Simulation summary

Calculations on the reactant complex of the gas-phase abstraction Ru(dmbd)(CO)3 + NH2 → Ru(CH3C(CH2)C(CH2)CH2)(CO)3 + NH3 (doublet; dmbd: 2,3-dimethylbutadiene) with ωB97X-D3(BJ) yield an entropy with respect to the infinitely separated reactants (298 K, 1 bar) of -119.2 J/(mol K), a net Hirshfeld charge on the first reactant moiety of -0.02 e and a net unpaired spin population on the atoms from the first reactant of 0.03. Calculations on the product complex of the gas-phase silylation Rh(C2H4)2(acac) + Si2H6 → Rh(C2H4)2(SiH3) + SiH3OC(CH3)(CHC(CH3)(O)) (singlet; acac: acetylacetonate) with ωB97X-D3(BJ) yield an entropy with respect to the infinitely separated reactants (298 K, 1 bar) of -170.6 J/(mol K), a length of the additional Rh-Si bond between the two reactants of 2.23 Å, a Mayer bond order of the additional Rh–Si bond between the two reactants of 0.76, a rhodium–hydrogen interatomic distance (shorter additional reactant–reactant bond) of 1.66 Å, a MBO(Rh–H) for the shorter additional inter-reactant bond of 0.40 and a length of the longer additional bond between the reactants (Rh-H) of 1.84 Å.